Compound & Case & Method & Remark & Result \\
\hline
ZnTe (F-43m) with Li on 1.56% of the Zn sites (2.8×10²⁰ cm⁻³) & periodic array of neutral dopants, at the undoped r2SCAN+rVV10 lattice, no spin-orbit coupling & LAK on r²SCAN geometries & not checked against measurements & valence band maximum relative to the Fermi level in the undoped crystal with the same hole density and a uniform neutralising background 0.102 eV \\
crystalline BAs (F-43m) containing 6.25 C_As impurities per hundred As sites (2.3×10²¹ cm⁻³) & periodic array of neutral dopants, at the undoped r2SCAN lattice, no spin-orbit coupling & r2SCAN & not checked against measurements & valence band maximum relative to the Fermi level in the undoped crystal with the same hole density and a uniform neutralising background 0.593 eV \\
silicon (space group Fd-3m) with a substitutional zinc concentration of 1.5×10²¹ atoms/cm³ (3.12 at.%) & periodic array of neutral dopants, at the undoped r2SCAN lattice, no spin-orbit coupling & TASK on r²SCAN geometries & not checked against measurements; the band is ill-defined at some k-points; the Fermi level is uncertain & depth of the Fermi level below the VBM 0.727 eV; E$_{CBM}$ − E$_F$ 1.454 eV \\
InAlP2 (P-4m2) with Be on 6.25% of the In sites (6.8×10²⁰ cm⁻³) & ordered alloy, periodic array of neutral dopants, at the undoped r2SCAN lattice, no spin-orbit coupling & TASK on r²SCAN geometries & not checked against measurements & valence band maximum relative to the Fermi level in the undoped crystal with the same hole density and a uniform neutralising background 0.218 eV \\
AlP (F-43m) with Mg on 6.25% of the Al sites (1.5×10²¹ cm⁻³) & periodic array of neutral dopants, at the undoped r2SCAN lattice, no spin-orbit coupling & HSE06 on r²SCAN geometries & not checked against measurements & valence band maximum relative to the Fermi level in the undoped crystal with the same hole density and a uniform neutralising background 0.219 eV \\
crystalline GaAs (F-43m) containing 6.25 Hg_Ga impurities per hundred Ga sites (1.4×10²¹ cm⁻³) & periodic array of neutral dopants, at the undoped r2SCAN lattice, no spin-orbit coupling & LAK on r²SCAN geometries & not checked against measurements & Fermi level depth below the valence band maximum (undoped host, rigid-band approximation, same hole concentration) 0.342 eV; N(E$_F$) of the undoped host with rigid bands at the same hole concentration 6.5e+21 per eV per cm³ \\
Sb-site-doped InSb (F-43m) with 4.5×10²⁰ Ge atoms per cm³ (3.12% of that sublattice) & periodic array of neutral dopants, at the undoped r2SCAN+rVV10 lattice, no spin-orbit coupling & TASK on r²SCAN geometries & not checked against measurements & Fermi level depth below the valence band maximum (undoped host, rigid-band approximation, same hole concentration) 0.210 eV; N(E$_F$) of the undoped host with rigid bands at the same hole concentration 3.4e+21 per eV per cm³ \\
Te-site-doped CdTe (F-43m) with 4.5×10²⁰ N atoms per cm³ (3.12% of that sublattice) & periodic array of neutral dopants, at the undoped r2SCAN+rVV10 lattice, no spin-orbit coupling & LAK on r²SCAN geometries & not checked against measurements & Fermi level depth below the valence band maximum (undoped host, rigid-band approximation, same hole concentration) 0.126 eV; N(E$_F$) of the undoped host with rigid bands at the same hole concentration 5.5e+21 per eV per cm³ \\
Zn-site-doped ZnSe (F-43m) with 3.4×10²⁰ Na atoms per cm³ (1.56% of that sublattice) & periodic array of neutral dopants, at the undoped r2SCAN lattice, no spin-orbit coupling & r2SCAN & not checked against measurements & Fermi level depth below the valence band maximum (undoped host, rigid-band approximation, same hole concentration) 0.091 eV; N(E$_F$) of the undoped host with rigid bands at the same hole concentration 5.7e+21 per eV per cm³ \\
Ga-site-doped GaP (F-43m) with 7.7×10²⁰ Zn atoms per cm³ (3.12% of that sublattice) & periodic array of neutral dopants, at the undoped r2SCAN lattice, no spin-orbit coupling & TASK on r²SCAN geometries & not checked against measurements & Fermi level depth below the valence band maximum (undoped host, rigid-band approximation, same hole concentration) 0.229 eV; N(E$_F$) of the undoped host with rigid bands at the same hole concentration 5.2e+21 per eV per cm³ \\
Ga-site-doped GaP (F-43m) with 3.9×10²⁰ Mg atoms per cm³ (1.56% of that sublattice) & periodic array of neutral dopants, at the undoped r2SCAN lattice, no spin-orbit coupling & TASK on r²SCAN geometries & not checked against measurements & depth of the Fermi level below the VBM 0.138 eV; E$_{CBM}$ − E$_F$ 2.488 eV \\